Calculated properties

Compound  Symmetry  System  Theory  Largest atomic spin magnetic moment [μB]
TiCrO4  Pmn21, no. 31  -  optB86b-vdW+U  2.288
Sc2BiFeO6  R3, no. 146  -  GGA-PBE  4.135
Li2Fe3B2  Pbam, no. 55  -  GGA-PBE  1.310
VSSe  -  sheet, on the lattice of MoSSe  GGA-PBEsol  0.708